compound; symmetry; case; method; remark; result
TiSi2; Fddd; randomly placed interstitial N atoms, 6.2 per 100 lattice sites; PBEsol; -; g(E_F), electronic density of states per atom at the Fermi level 0.38 states/(eV atom)
amorphous-phase TiAl; -; melt-and-quench method; PBEsol; a learned potential made the glass; "electronic DOS N(ε_F) per atom 0.94 states/(eV atom); energy above the P4/mmm crystal 0.213 eV/atom"
NiSi; Pnma; free-standing 0.17 nm thick (010) film, 1 atomic layer; RPBE on rescaled r2SCAN geometries; "as cut, the layer is separate chains rather than a bonded sheet; partly reconstructed from the ideal cut"; g(E_F), electronic density of states per atom at the Fermi level 0.627 states/(eV atom)
Pt-Al compound Pt₂Al₃; P3̄m1; randomly distributed Al_Pt substitutional defects, 6.0 defects per 100 lattice sites, i.e. 15% of the Pt sublattice; r2SCAN on PBEsol geometries; -; g(E_F), electronic density of states per atom at the Fermi level 0.18 states/(eV atom)